| crystal | space group | system | theory | remark | result |
|---|---|---|---|---|---|
| CO2 | Pa-3 | - | LDA | - | electron effective mass m* 1.60 m_0 |
| AlCd2AgSe4 | Cm | -1.5% uniaxial deformation along [100] | AM05 | - | calculated bandgap energy 0.31 eV |
| AgNiF4 | P21/c | spins 90° spiral | PBEsol | - | mean nearest-neighbor separation 1.953 Å |
| Ag2Ba | P6/mmm | - | r²SCAN | - | B0 37 GPa |
| Sc2MnCdC | P4/mmm | on the lattice of Sc2MnAuC | r²SCAN | - | magnetic moment per atom 0.58 μ_B/atom |
| CoLa2CaSrTe2O12 | R3 | - | r²SCAN+rVV10 | - | average volume per atom 12.7 Å³ per atom |
| AgAuNiIn | P3m1 | - | RPA@r²SCAN | doubtful: it includes the strain energy of another functional's geometry | enthalpy of formation 0.11 eV per atom |
| Na3SF | Pm-3m | - | HSE06 | - | volumetric mass density 2.327 g/cc; mean nearest-neighbor separation 2.387 Å; unit-cell edge length a 4.408 Å; ⟨d⟩ from the Na site to its 2 NNs 2.204 Å |
| CH4N2Se | Pnma | with the lattice vectors of CH4N2S | rVV10 | - | electron effective mass m* 1.56 m_0 |
| Ta4Pt5Pd | P4/mmm | +1.5% uniaxial strain along [100] | PET-OMAD-S (machine-learned potential) | - | average volume per atom 15.8 Å³ per atom |
| PtAgRu6 | P2/m | - | HSE06 | - | enthalpy of formation 0.23 eV per atom |
| C34H28N4 | C2/m | at p = 6 GPa | r²SCAN+D3(BJ)-ATM | - | calculated minimum direct band gap 1.052 eV |